DFT results

trigonal NaTlF4 (P3_121) by r2SCAN + SOC → valence spin splitting 4 meV, conduction spin splitting 0.00 meV
orthorhombic GeSbSe (Pnna) by r2SCAN + SOC → valence spin splitting 0.00 meV, valence spin splitting coefficient α 0.00 eV Å, conduction spin splitting 0.00 meV, conduction spin splitting coefficient α 0.00 eV Å
orthorhombic RbBiNb2O7 (Pmc2_1) by r2SCAN + SOC → valence spin splitting 18 meV, conduction spin splitting 0.00 meV, conduction spin splitting coefficient α 0.09 eV Å
monoclinic Ca2B2O5 (P2_1/c) by r2SCAN + SOC → valence spin splitting 0.00 meV, valence spin splitting coefficient α 0.00 eV Å, conduction spin splitting 0.00 meV, conduction spin splitting coefficient α 0.00 eV Å
Cs3GaP2 (P21/c) by r2SCAN + SOC → valence spin splitting 0.00 meV, valence spin splitting coefficient α 0.00 eV Å, conduction spin splitting 0.00 meV, conduction spin splitting coefficient α 0.00 eV Å
monoclinic K2HgTeSe (P2_1/m) by r2SCAN + SOC → valence spin splitting 0.00 meV, valence spin splitting coefficient α 0.00 eV Å, conduction spin splitting 0.00 meV, conduction spin splitting coefficient α 0.00 eV Å
triclinic C4H14N2O7S2Zn (P-1) by r2SCAN + SOC → valence spin splitting 0.00 meV, valence spin splitting coefficient α 0.00 eV Å, conduction spin splitting 0.00 meV, conduction spin splitting coefficient α 0.00 eV Å
orthorhombic Sr2LaTaN4 (Pmn2_1) by r2SCAN + SOC → valence spin splitting 6 meV, valence spin splitting coefficient α 0.17 eV Å, conduction spin splitting 0.00 meV, conduction spin splitting coefficient α 0.07 eV Å
tetragonal BiCu2AlS4 (I-42m) by r2SCAN + SOC → valence spin splitting 9 meV, valence spin splitting coefficient α 0.18 eV Å, conduction spin splitting 420 meV, conduction spin splitting coefficient α 1.8 eV Å
monoclinic PdCrO4 (C2/c) by r2SCAN + SOC → valence spin splitting 0.00 meV, valence spin splitting coefficient α 0.00 eV Å, conduction spin splitting 0.00 meV, conduction spin splitting coefficient α 0.00 eV Å
triclinic Rb2B2P2O9 (P-1) by r2SCAN + SOC → valence spin splitting 0.00 meV, valence spin splitting coefficient α 0.00 eV Å, conduction spin splitting 0.00 meV, conduction spin splitting coefficient α 0.00 eV Å
monoclinic K3ScSb2S6 (C2/m) by r2SCAN + SOC → valence spin splitting 0.00 meV, valence spin splitting coefficient α 0.00 eV Å, conduction spin splitting 0.00 meV, conduction spin splitting coefficient α 0.00 eV Å
Na4Cd2Si3O10 (C2/c) by r2SCAN + SOC → valence spin splitting 0.00 meV, valence spin splitting coefficient α 0.00 eV Å, conduction spin splitting 0.00 meV, conduction spin splitting coefficient α 0.00 eV Å
rhombohedral Na2ZrI6 (R-3) by r2SCAN + SOC → valence spin splitting 0.00 meV, valence spin splitting coefficient α 0.00 eV Å, conduction spin splitting 0.00 meV, conduction spin splitting coefficient α 0.00 eV Å
CsYMgS3 (Cmcm) by r2SCAN + SOC → valence spin splitting 0.00 meV, valence spin splitting coefficient α 0.00 eV Å, conduction spin splitting 0.00 meV, conduction spin splitting coefficient α 0.00 eV Å
monoclinic Bi2AlSe4Br (C2/m) by r2SCAN + SOC → valence spin splitting 0.00 meV, valence spin splitting coefficient α 0.00 eV Å, conduction spin splitting 0.00 meV, conduction spin splitting coefficient α 0.00 eV Å